Computed values

a free pair of neutral phosphorus and lanthanum atoms (lowest-lying state found, rV(r)/(Z_1Z_2) in atomic units) was studied in scalar-relativistic r2SCAN (remark: not checked against measurements), where its screening function (0.6 Å apart) equals 0.0421, its screening function (0.7 Å apart) equals 0.0295, its screening function (0.8 Å apart) equals 0.0214 and its screening function (0.9 Å apart) equals 0.0164. Within scalar-relativistic r2SCAN, a free pair of neutral titanium and antimony atoms (lowest-lying state found, rV(r)/(Z_1Z_2) in atomic units) (remark: not checked against measurements; r2SCAN's free Ti atom has a configuration that isn't the lowest in CCSD(T)) is found to have a screening function (1 Å apart) of 0.0104, a screening function (1.1 Å apart) of 0.00767, a screening function (1.2 Å apart) of 0.00555, a screening function (1.3 Å apart) of 0.00397, a screening function (1.4 Å apart) of 0.00283 and a screening function (1.5 Å apart) of 0.00201. an isolated pair of neutral Mn and Br atoms (lowest electronic state found, the interaction energy over the bare nuclei's repulsion) was studied in scalar-relativistic r2SCAN (remark: not checked against measurements), where its screening function (0.6 Å apart) equals 0.0384, its screening function (0.7 Å apart) equals 0.0268, its screening function (0.8 Å apart) equals 0.0186, its screening function (0.9 Å apart) equals 0.0128, its screening function (1 Å apart) equals 0.00881 and its screening function (1.1 Å apart) equals 0.00616. Within scalar-relativistic r2SCAN, a free pair of neutral cadmium and iridium atoms (lowest-lying state found, rV(r)/(Z_1Z_2) in atomic units) (remark: not checked against measurements; lacks spin-orbit coupling, which matters here) is found to have a screening function (1.1 Å apart) of 0.00374, a screening function (1.2 Å apart) of 0.00264, a screening function (1.3 Å apart) of 0.00185, a screening function (1.4 Å apart) of 0.00129, a screening function (1.5 Å apart) of 0.000899 and a screening function (1.6 Å apart) of 0.000618. a free pair of neutral boron and titanium atoms (lowest-lying state found, rV(r)/(Z_1Z_2) in atomic units) was studied in scalar-relativistic r2SCAN (remark: not checked against measurements), where its screening function (0.1 Å apart) equals 0.515, its screening function (0.125 Å apart) equals 0.453, its screening function (0.15 Å apart) equals 0.402, its screening function (0.2 Å apart) equals 0.319, its screening function (0.25 Å apart) equals 0.251 and its screening function (0.3 Å apart) equals 0.199. a free pair of neutral sulfur and rubidium atoms (lowest-lying state found, rV(r)/(Z_1Z_2) in atomic units) was studied in scalar-relativistic r2SCAN (remark: not checked against measurements), where its screening function (0.5 Å apart) equals 0.0691, its screening function (0.6 Å apart) equals 0.0467, its screening function (0.7 Å apart) equals 0.0336, its screening function (0.8 Å apart) equals 0.0253, its screening function (0.9 Å apart) equals 0.0192 and its screening function (1 Å apart) equals 0.0143. a free pair of neutral helium and tin atoms (lowest-lying state found, rV(r)/(Z_1Z_2) in atomic units) was studied in scalar-relativistic r2SCAN (remark: not checked against measurements), where its screening function (0.35 Å apart) equals 0.147, its screening function (0.4 Å apart) equals 0.119, its screening function (0.45 Å apart) equals 0.0972, its screening function (0.5 Å apart) equals 0.0808, its screening function (0.6 Å apart) equals 0.0578 and its screening function (0.7 Å apart) equals 0.0424. Within scalar-relativistic r2SCAN, a free pair of neutral silicon and barium atoms (lowest-lying state found, rV(r)/(Z_1Z_2) in atomic units) (remark: not checked against measurements) is found to have a screening function (0.6 Å apart) of 0.0445, a screening function (0.7 Å apart) of 0.0314, a screening function (0.8 Å apart) of 0.0227, a screening function (0.9 Å apart) of 0.0171, a screening function (1 Å apart) of 0.0133 and a screening function (1.1 Å apart) of 0.0104. an isolated pair of neutral H and Pt atoms (lowest electronic state found, the interaction energy over the bare nuclei's repulsion) was studied in scalar-relativistic r2SCAN (remark: not checked against measurements), where its screening function (0.3 Å apart) equals 0.138, its screening function (0.35 Å apart) equals 0.111 and its screening function (0.4 Å apart) equals 0.0897. Within scalar-relativistic r2SCAN, an isolated pair of neutral Kr and Cd atoms (lowest electronic state found, the interaction energy over the bare nuclei's repulsion) (remark: not checked against measurements) is found to have a screening function (2.2 Å apart) of 0.000242, a screening function (2.4 Å apart) of 0.000144, a screening function (2.6 Å apart) of 8.65e-05, a screening function (2.8 Å apart) of 5.12e-05, a screening function (3 Å apart) of 2.95e-05 and a screening function (3.25 Å apart) of 1.39e-05. a free pair of neutral sodium and aluminum atoms (lowest-lying state found, rV(r)/(Z_1Z_2) in atomic units) was studied in scalar-relativistic r2SCAN (remark: not checked against measurements), where its screening function (0.1 Å apart) equals 0.519, its screening function (0.125 Å apart) equals 0.456, its screening function (0.15 Å apart) equals 0.405, its screening function (0.2 Å apart) equals 0.323, its screening function (0.25 Å apart) equals 0.256 and its screening function (0.3 Å apart) equals 0.204. Within scalar-relativistic r2SCAN, a free pair of neutral potassium and manganese atoms (lowest-lying state found, rV(r)/(Z_1Z_2) in atomic units) (remark: not checked against measurements) is found to have a screening function (0.5 Å apart) of 0.0678, a screening function (0.6 Å apart) of 0.0467, a screening function (0.7 Å apart) of 0.0301, a screening function (0.8 Å apart) of 0.0200, a screening function (0.9 Å apart) of 0.0143 and a screening function (1 Å apart) of 0.0105. Within scalar-relativistic r2SCAN, a free pair of neutral germanium and platinum atoms (lowest-lying state found, rV(r)/(Z_1Z_2) in atomic units) (remark: not checked against measurements; lacks spin-orbit coupling, which matters here) is found to have a screening function (1 Å apart) of 0.00539, a screening function (1.1 Å apart) of 0.00369, a screening function (1.2 Å apart) of 0.00246, a screening function (1.3 Å apart) of 0.00159, a screening function (1.4 Å apart) of 0.000975 and a screening function (1.5 Å apart) of 0.000544. a free pair of neutral ruthenium and xenon atoms (lowest-lying state found, rV(r)/(Z_1Z_2) in atomic units) was studied in scalar-relativistic r2SCAN (remark: not checked against measurements), where its screening function (2.4 Å apart) equals 5.64e-05, its screening function (2.6 Å apart) equals 2.92e-05, its screening function (2.8 Å apart) equals 1.02e-05, its screening function (3 Å apart) equals 1.52e-06 and its screening function (3.25 Å apart) equals -2.78e-06. Within scalar-relativistic r2SCAN, a free pair of neutral cadmium and cesium atoms (lowest-lying state found, rV(r)/(Z_1Z_2) in atomic units) (remark: not checked against measurements) is found to have a screening function (2.4 Å apart) of 0.000166, a screening function (2.6 Å apart) of 0.000106, a screening function (2.8 Å apart) of 6.88e-05, a screening function (3 Å apart) of 4.51e-05, a screening function (3.25 Å apart) of 1.78e-05 and a screening function (3.5 Å apart) of 1.32e-06. Within scalar-relativistic r2SCAN, an isolated pair of neutral P and Sn atoms (lowest electronic state found, the interaction energy over the bare nuclei's repulsion) (remark: not checked against measurements) is found to have a screening function (1.2 Å apart) of 0.00564, a screening function (1.3 Å apart) of 0.00403, a screening function (1.4 Å apart) of 0.00279, a screening function (1.5 Å apart) of 0.00183, a screening function (1.6 Å apart) of 0.00109 and a screening function (1.8 Å apart) of 0.000120.